Simulation summary

## Cu2ZnSnS4 [P-42m], -1.2% biaxial strain in the (001) plane
HSEsol results
calculated VBM–CBM gap: 1.16 eV